r2SCAN run on Zr5Sb4 in P63/mcm finished: H2 mass uptake (step 1) = 0.21 %